Q: What does r²SCAN give for a Zn atom (bonded to 4 O at 1.93 to 1.99 Å) in amorphous InGaZnO_x (In/Ga/Zn molar ratio 5/1/6) (non-defective cell, melt-quench realization 6) (remark: such values missed their lab check; a learned potential made the glass)?
A: The ⁶⁷Zn quadrupolar coupling constant C_Q is 26.3 MHz and the electric field gradient asymmetry parameter is 0.38.